DFT results

DFT (r2SCAN) predicts that interstitial H in Hf (space group P63/mmc) (most stable site, H next to 4 Hf) has a d<sub>min</sub>(H-Hf) of 1.98 Å and a shortest distance from H to any Hf site of the undistorted host lattice of 1.93 Å.